First-principles data

Crystal; Space group; Case; Functional; Remark; Result; experiment
BiLa₂O₆Ru; R3, no. 146; -; vdW-DF-C09; doubtful: it relaxed to a cell whose proportions differ from the given one's by over 8%; V/N 14 A^3/atom; -
SSe₂TeZn₄; P3m1, no. 156; +2.4% (0001) biaxial strain; r²SCAN; -; m_e* 0.15 m_0; -
bcc elemental tantalum; -; pressure: 4 GPa; GGA-PBEsol; -; "density of states N(E) averaged over approximately E_F ± 0.2 eV 1.280 states/eV per atom; mean Fermi velocity ⟨v_F⟩ 6.287 10⁵ m/s; T_m 3270 K"; Ta (cubic, Im-3m) at ambient pressure: melting point = 2996 °C
AlP₃Sc₂; P-6m2, no. 187; -; PBE+rVV10L; doubtful: it includes the strain energy of another functional's geometry; formation energy from the elements -1.0 eV per atom; -